When a surface O atom (bonded to Si, and to Al of the adsorbate; 0.5 Å below the adsorbate-free surface's top heavy atom; one of 2 alike) beside the adsorbed product of the step O-H* + O-AlMe(OiPr)* → (O)2Al(OiPr)* + CH4 (earlier: AlMe2(OiPr) monomer binds at O-H and loses Me as CH4) on amorphous SiO2 bearing 4.1 OH groups per square nanometer (surface coverage 0.69 nm⁻²) is calculated with r2SCAN on r2SCAN+rVV10 geometries (remark: one small patch, and a learned potential made the glass; the surface is metastable, as it has a lower form; the product may have lower forms), the Bader atomic charge q(O) in the electronic ground state is -1.59 e, the QTAIM charge of O in the presence of the core hole, including the hole's charge is -0.86 e and the difference between the highest and lowest initial-state O 1s shifts of like atoms is 0.08 eV. We ran r2SCAN on S_O in monoclinic hafnium dioxide (net charge +2, at the O lattice position having 3 Hf atoms 2.04 to 2.14 Å away) and found that its Bader charge on a single O atom at 4.0 Å from the defect centre is -1.33 e, its Bader charge on a single O atom at 4.1 Å from the defect centre is -1.33 e, its Bader charge on a single O atom at 4.3 Å from the defect centre is -1.33 e and its Bader charge on a single O atom at 4.6 Å from the defect centre is -1.33 e. When a surface O atom (bonded to 2 Al, and to Al of the adsorbate; accepting an H bond from O; level with the adsorbate-free surface's top heavy atom; one of 2 alike) beside the adsorbed product of the step (O)2AlMe* + H2O → (O)2Al(OH)* + CH4 (earlier: AlMe3 monomer binds at O-H and loses Me as CH4, then the grafted group loses Me as CH4 to another O-H) on hydroxylated α-Al2O3(0001) termination with 15.3 μ-OH/nm² (surface coverage 0.73 nm⁻²) is calculated with r2SCAN on r2SCAN+rVV10 geometries (remark: the product may have lower forms), the Bader atomic charge q(O) in the electronic ground state is -1.65 e, the QTAIM charge of O in the presence of the core hole, including the hole's charge is -0.93 e and the difference between the highest and lowest initial-state O 1s shifts of like atoms is 0.07 eV. We ran r2SCAN on Se_O in indium gallium zinc oxide (InGaZnO4) (P2/m, no. 10) (Ga/Zn row ordering, q = +2, O site with Ga–O = 1.90 Å (×2) and Zn–O = 1.99–2.34 Å (×2)) and found that its Bader charge on a single O atom at 1.8 Å from the defect centre is -1.12 e, its Bader charge on a single Zn atom at 2.3 Å from the defect centre is 1.19 e, its mean Bader charge per atom for 2 Ga atoms lying 2.4 Å from the defect center is 1.79 e, its mean Bader charge per atom for 2 O atoms lying 2.9 Å from the defect center is -1.30 e, its Bader charge on a single Zn atom at 3.0 Å from the defect centre is 1.29 e and its mean Bader charge per atom for 5 O atoms lying 3.1 Å from the defect center is -1.28 e.